DFT results

compound	case	method	remark	net Bader charge of the molybdenum atom in the ground state [e]	Q_Bader of Mo (final state, incl. core-hole charge) [e]
uncovered (110) face of molybdenum	surface Mo atom (bonded to 10 Mo, and to N and C of the adsorbate; 0.1 Å above the adsorbate-free surface's top heavy atom) beside reacted SiH2(NEt2)2 (split into C8H21N2Si (on Mo) and H (on Mo)), coverage 0.65 per nm²	r2SCAN on r2SCAN+rVV10 geometries	other products may be lower	0.36	-0.10